Interstitial F in Ta4GaC2 [Cmcm] was studied in r2SCAN meta-GGA, where its binding energy of one added F atom equals 0.67 eV, its volume that one added F atom takes up equals 10.2 Å³ and its change of the cell's net moment with one F atom added equals 0.00 μB.

A neutral vacancy on the oxygen sublattice (V_O) in CdNa₂SiO₄ [Pc, no. 7] was studied in r²SCAN with the RPA's correction, where its energy of a vacancy of O with the RPA's correction equals 5.02 eV.

PbB4O7 [Pmn21] was studied in HSE06 hybrid DFT, where its formation energy equals -2.33 eV per atom. Experiment gives it a formation enthalpy of -2858 kJ/mol (298 K).

Within r2SCAN meta-GGA, the (100) surface of Ti5Al2Sn [I4/mmm] is found to have a work function of 4.12 eV.

Ru₁₆GaCa₇O₄₈ [P3̄1m, no. 162] was studied in r2SCAN meta-GGA, where its shear modulus equals 50 GPa and its Young's modulus equals 130 GPa.

Within r²SCAN+rVV10, Al₂LiTe₃I [Cm, no. 8] is found to have a bulk modulus of 23 GPa.

Ag2HgSiS4 [Pmn21] was studied in HSE06 hybrid DFT, where its calculated band gap equals 1.68 eV.

CaCd3O4 [I4/mmm] was studied in r²SCAN+rVV10, where its net magnetic moment equals 0.00 μB per atom.

Within HSE06, on the structure from r²SCAN, of the electrons alone, at long wavelengths, Gd3AlO6 [Cmc21] is found to have a birefringence of 0.018 and a refractive index of 1.918.

Within r2SCAN meta-GGA, ErNiSi2 [Cmcm] is found to have a bulk modulus of 136 GPa.

NbGeAs(001) [P4/nmm, no. 129] was studied in r2SCAN meta-GGA, where its surface energy equals 0.98 J/m².

Within r2SCAN meta-GGA, Co₂MnY₂ [Immm, no. 71] is found to have an energy of the cheapest swap of two unlike atoms of 0.33 eV.

Within r2SCAN meta-GGA, the (130) surface of Zr4SiC2 [Cmcm] (remark: on (130), next to Zr) is found to have a barrier to splitting adsorbed NH3 in r2SCAN of 0.43 eV and a transition-state energy for splitting NH3 in r2SCAN of -0.665 eV.

Within rev-vdW-DF2, InSiTe3 [P-31m] is found to have a volume of 31.2 Å³ per atom.

In32P31F [P-43m] was studied in r²SCAN+rVV10, where its net magnetic moment equals 0.00 μB per atom.

Within HSE06 hybrid DFT, Al₂Li₂SiO₆ [C222, no. 21] is found to have a net magnetic moment of 0.00 μB per atom.

Within r2SCAN meta-GGA, AlB2-type YB2 [P6/mmm] is found to have a density of 5.04 g/cm³, a cohesive energy of 6.13 eV/atom and a states at Fermi level of 0.285 per eV per atom. As measured, YB2 (P6/mmm) has a density of 5.05 g/cm³ (AlB2 type, calculated from the unit cell).

Within r²SCANh, BiAuCa [F4̄3m, no. 216] is found to have a net magnetic moment of 0.00 μB per atom.

Within r2SCAN meta-GGA, PdIr₂ [P3̄m1, no. 164] is found to have a shear modulus of 149 GPa and a Young's modulus of 384 GPa.

Within r2SCAN meta-GGA, Tl₃AsSe₃ [R3m, no. 160] is found to have a net magnetic moment of 0.00 μB per atom.

Au₈As₇O₃₂P [C2, no. 5] was studied in r2SCAN meta-GGA, where its volume equals 15.2 Å³ per atom.

TaCoB [Pmmn] was studied in r²SCAN+rVV10, where its density equals 12.88 g/cm³, its energy above competing phases equals 8 meV/atom, its cohesive energy equals 7.16 eV/atom and its states at Fermi level equals 0.29 per eV per atom.

Within r2SCAN meta-GGA, an interstitial hydrogen atom (Hᵢ) in AlNi₆Ta [P6₃/mmc, no. 194] is found to have a binding energy of one added H atom of -0.06 eV, a volume that one added H atom takes up of 2.3 Å³ and a change of the cell's net moment with one H atom added of 0.00 μB.

Ag₂TeO₃ [P2₁/c, no. 14] was studied in r²SCAN+rVV10, where its calculated least direct gap equals 2.13 eV and its calculated band gap with spin-orbit coupling equals 2.00 eV.

NiW₃B₃(130) [Cmcm, no. 63] was studied in r2SCAN meta-GGA, where its adsorption energy of whole H2S in r2SCAN equals -1.30 eV.

Within revTPSS, Y₄Si₃ [I4̄3d, no. 220] is found to have a net magnetic moment of 0.00 μB per atom.

Within HSE06 hybrid DFT, SnIn₂ZnP₄ [I4̄, no. 82] is found to have a formation energy of -0.30 eV per atom.

An interstitial hydrogen atom (Hᵢ) in Ag₂ClO₄SCN [C2/c, no. 15] was studied in r²SCAN, against HSE06's band edges, where its defect's deepest level, from the nearer band edge equals 1.46 eV, its defect's acceptor level, above the valence-band top equals 1.46 eV and its formation energy of interstitial H⁺ at the valence-band top equals -0.11 eV.

VO₂ [C2, no. 5] was studied in HSE06 hybrid DFT, where its calculated band gap equals 1.79 eV. Experiment gives VO2 (phase not stated) a band gap of 0.6 eV (insulating phase).

Al₃Ir₄Si [I4/mmm, no. 139] was studied in r2SCAN meta-GGA, where its root-mean-square Fermi velocity equals 10.35 10⁵ m/s, its plasma frequency along a equals 5.25 eV, its plasma frequency along b equals 5.25 eV and its plasma frequency along c equals 8.34 eV.

GaZnCuSe₃ [C222, no. 21] was studied in r2SCAN meta-GGA, where its bulk modulus equals 68 GPa.

Within HSE06 with spin-orbit coupling, Rb3InBi2 [Ibam] is found to have an excess of the least direct gap over the band gap by HSE06 with spin-orbit coupling of 0.00 eV and a narrowing of HSE06's band gap by spin-orbit coupling of 0.50 eV.